First-principles data

The (20-1) surface of Sr2Cu(PO4)2 (C2/m) (Sr-terminated, with O beneath, from the bulk band edges) was studied in r²SCAN, where its ionisation energy equals 4.92 eV. A lithium substitutional on zinc (Li(Zn)) in ZnBe3Te4 (P-43m) was studied in DD-RSH-CAM, where its trap level Et − Ev (−/0) equals 0.12 eV and its trap depth Ec − Et (−/0) equals 2.89 eV. Within r²SCAN, the (0001) surface of LaPt2B (P6222) (terminated by half a plane of B, with LaPt2 beneath) is found to have a B surface-atom displacement along the outward normal, referenced to the slab center of -0.84 Å. Within HSE06, interstitial H in MgSnAsP (I212121) is found to have a trap level Et − Ev (−/+) of 1.34 eV and a trap depth Ec − Et (−/+) of 0.37 eV. Within r2SCAN+rVV10, Na2S·5H2O (Cmcm) is found to have a 1L electron affinity of 1.43 eV, a single-layer thickness (outermost atoms, center to center) of 5.12 Å, a stacking period per layer in the parent crystal of 6.18 Å and a d_min (interlayer, atom to atom) of 2.22 Å. The (010) surface of perovskite SrIrO3 (terminated by half a plane of Ir, with O beneath) was studied in r²SCAN, where its mean of the two principal surface stresses (tension positive) equals -1.0 N/m. Within r²SCAN, the (010) surface of SbO(AsO4) (P212121) (ending in O over OAs, half a plane of O, O, Sb, O and O) is found to have a surface energy σ of 1.20 J m⁻². Within r2SCAN+rVV10, the (10-10) surface of CdSe (P63mc) (CdSe-terminated, with Cd2Se2 beneath) is found to have an energy of occupied surface states above the valence band maximum of 0.32 eV and a mean of the two principal surface stresses (tension positive) of 0.0 N/m.